When the (0 0 1) surface plane of Au12Ge (space group Im-3) (7.7 Å thick film) is calculated with DFT-PBEsol, the density of states within about 0.2 eV of the Fermi level is 0.409 states/eV per atom.
We ran DFT-PBEsol on SnGe5Se3TeS2 (space group Cm) and found that its volume is 22.5 Å³ per atom.
We ran MACE-MPA-0+D3(BJ) (machine-learned potential) on SnGeBi4Te8 (space group Cm) (remark: without LO-TO splitting) and found that its highest zone-center phonon is 171 cm⁻¹.
When substitutional arsenic on the oxygen site (AsO) (site 3 of 5) in K2MgH4Cr2O10 (space group P-1) (1 out of 20) is calculated with DFT-r2SCAN, the net spin moment of the cell is 1.001 μB and the largest spin moment on one atom is 0.332 μB.
We ran MS-B86bl on the (11-20) surface plane of InAl3As2Sb2 (space group P3m1) (10.6 Å thick film) and found that its calculated band gap is 1.02 eV.
When a sheet of InAlCl6 (space group C2) (4 layers) is calculated with r2SCAN+rVV10, the cleavage energy is 0.20 J/m².
We ran SevenNet-l3i5 (machine-learned potential) on V10Co (space group C2/m) (remark: without LO-TO splitting) and found that its highest zone-center phonon is 245 cm⁻¹.
We ran HISS on a thin (100)-oriented layer of Ni5Ge (ca. 11 Å thick, outermost nickel exchanged for platinum) and found that its calculated band gap is 0.00 eV.
When La3ScH4I8 (space group Imm2) is calculated with rVV10, the formation energy is -1.48 eV per atom.
We ran PBEsol+D3 on substitutional germanium on the antimony site (GeSb) (8-fold site) in BaCaZnSb2 (space group Cmc21) (1 out of 12) (remark: doubtful: it includes the strain energy of another functional's geometry) and found that its substitution energy is 1.03 eV.
When Hf4Mn2Fe3Co3 (space group P-1) is calculated with DFT-HSE06 (remark: doubtful: it includes the strain energy of another functional's geometry), the energy of mixing from Hf2MnCo3 and Hf2MnFe3 in the R-3m structure is -10.58 meV/atom.
When CsFeF4 (space group P4/nmm) is calculated with HSEsol (remark: not the ground state), the calculated widest gap near the Fermi level is 3.571 eV, the calculated gap between filled and empty levels is 3.571 eV and the largest spin moment on one atom is 4.369 μB.